At the a search for hops corrected in HSE06 (with a learned potential, which alone relaxed some or all structures) level, GaVO$_{3}$ (P$\bar{1}$) (ion: H, by: interstitial, directions: 1) shows a lowest barrier to long-range interstitial H migration with the HSE06 hybrid functional of 0.39 eV.

At the a search for hops corrected in HSE06 (with a learned potential, which alone relaxed some or all structures) level, Sr$_{3}$Lu$_{4}$O$_{9}$ (R32) shows a lowest barrier to long-range interstitial H migration with the HSE06 hybrid functional of 0.56 eV.

At the a search for hops corrected in HSE06 (with a learned potential, which alone relaxed some or all structures) level, Sr$_{6}$Mn$_{2}$TiGe$_{3}$O$_{18}$ (P$\bar{3}$m1) (ion: H, by: interstitial, directions: 1) shows a lowest barrier to long-range interstitial H migration with the HSE06 hybrid functional of 0.31 eV.